At the r²SCAN+U level, rhombohedral InVF₆ (indium vanadium fluoride) (space group R3̄, rhombohedral) shows a mean Bader effective charge Q_B of In of 2.25 e, a mean Bader effective charge Q_B of V of 2.16 e and a mean Bader effective charge Q_B of F of -0.74 e. According to r²SCAN+rVV10, hexagonal Ca₃BiN (calcium bismuth nitride) (space group P6₃/mmc, hexagonal) has a mean Bader effective charge Q_B of Ca of 1.36 e, a mean Bader effective charge Q_B of Bi of -2.11 e and a mean Bader effective charge Q_B of N of -1.96 e. According to DFT (r2SCAN), monoclinic Mg₂AgGa₂ intermetallic (space group C2/m, monoclinic) has a mean Bader effective charge Q_B of Mg of 1.55 e, a mean Bader effective charge Q_B of Ag of -0.98 e and a mean Bader effective charge Q_B of Ga of -1.06 e. According to r²SCAN+rVV10, monoclinic Sr₃AsP (space group P2₁/c, monoclinic) has a mean Bader effective charge Q_B of Sr of 1.38 e, a mean Bader effective charge Q_B of As of -2.07 e and a mean Bader effective charge Q_B of P of -2.06 e. According to DFT (r2SCAN), tetragonal Mn₂VGa intermetallic (space group P4/mmm, tetragonal) has a mean Bader effective charge Q_B of Mn of -0.02 e, a mean Bader effective charge Q_B of V of 0.59 e and a mean Bader effective charge Q_B of Ga of -0.55 e. At the r²SCAN+rVV10 level, orthorhombic C₄H₇ClN₂Na₂O₄S (space group Imma, orthorhombic) shows a mean Bader effective charge Q_B of Cl of -0.82 e. At the DFT (r2SCAN) level, orthorhombic Mg₄TiAu₅ intermetallic (space group Pmmm, orthorhombic) shows a mean Bader effective charge Q_B of Mg of 1.62 e, a mean Bader effective charge Q_B of Ti of 1.44 e and a mean Bader effective charge Q_B of Au of -1.58 e. At the DFT (r2SCAN) level, orthorhombic SrCa₄Pd intermetallic (space group Immm, orthorhombic) shows a mean Bader effective charge Q_B of Sr of 0.70 e, a mean Bader effective charge Q_B of Ca of 0.62 e and a mean Bader effective charge Q_B of Pd of -3.18 e. According to DFT (r2SCAN), La3Mg7Sn4 (space group C2/m) has a mean Bader effective charge Q_B of La of 1.25 e, a mean Bader effective charge Q_B of Mg of 1.01 e and a mean Bader effective charge Q_B of Sn of -2.70 e. According to DFT (r2SCAN), orthorhombic V₄SiC₂ (space group Cmcm, orthorhombic) has a mean Bader effective charge Q_B of V of 1.18 e, a mean Bader effective charge Q_B of Si of -1.19 e and a mean Bader effective charge Q_B of C of -1.76 e. At the DFT (r2SCAN) level, monoclinic Sr₈MgAu₂ intermetallic (space group C2/m, monoclinic) shows a mean Bader effective charge Q_B of Sr of 0.97 e, a mean Bader effective charge Q_B of Mg of -2.35 e and a mean Bader effective charge Q_B of Au of -2.72 e. At the DFT (r2SCAN) level, CsMn(SeO4)2 (space group C2/m) shows a mean Bader effective charge Q_B of Cs of 0.93 e, a mean Bader effective charge Q_B of Mn of 1.93 e, a mean Bader effective charge Q_B of Se of 2.97 e and a mean Bader effective charge Q_B of O of -1.10 e.